Computed values

Task: estimate the RPBE at r²SCAN's lattice result for B on Si's site next to interstitial Cu in α-quartz SiO2 in P3221 (charge +1, C1 symmetry, local vibrational mode: the 2nd highest of 3, mostly of atoms other than the defect's B, in a phonon gap) (remark: its lab check passed, but had no case like this).
Answer: harmonic wavenumber 918 cm-1

Q: What does r²SCAN+rVV10 give for the band of the bend of SiH bonded to three Si (2 modes per cell) at the reacting site after the step PH3(g) → PH2* + H* (at two neighbouring top atoms (bare Si and bare Si)) on H/Si(111) (H-capped everywhere but the reacting site) (1.2 nm² supercell) (remark: the product may have lower forms)?
A: The harmonic wavenumber (intensity-weighted mean) is 627 cm-1 and the harmonic wavenumber with D in place of H is 468 cm-1.

Task: estimate the PBEsol at r²SCAN's lattice result for the Sn$_{Hf}$–O$_{i}$ pair in baddeleyite-type HfO$_{2}$ (charge +1, C1 symmetry, local vibrational mode: the only one, mainly a stretch of O-O) (remark: its lab check passed, but had no case like this).
Answer: harmonic wavenumber 919 cm-1

Task: estimate the rev-vdW-DF2 result for the band of the rock of CH2 bonded to C and Si (mixed with the rock of CH3 bonded to C; the higher in wavenumber of 2 such; one mode per cell) at the reacting site after the step N-H* + Si(nPr)Cl3 → N-Si(nPr)Cl2* + HCl on β-Si$_{3}$N$_{4}$(0001) with 6.0 NH$_{2}$/nm² and 6.0 NH/nm² (1.5 nm² supercell) (remark: such values missed their lab check in r2SCAN+rVV10; the product may have lower forms).
Answer: harmonic wavenumber 795 cm-1